DFT results

Formula; Symmetry; Method; Remark; Formation energy [eV/atom]
cubic Ag₈BC₃; Pm3̄m; HSE06 hybrid DFT; doubtful: it includes the strain energy of another functional's geometry; 1.49
tetragonal In₃Sc₂La; P4/mmm; RPA@r2SCAN; doubtful: it includes the strain energy of another functional's geometry; -0.47
monoclinic Sn₇GeAs₈Se₈; P2; DFT-LDA; -; -0.13
RbTaOIBr3; P1; DFT (PBEsol); doubtful: it includes the strain energy of another functional's geometry; -1.66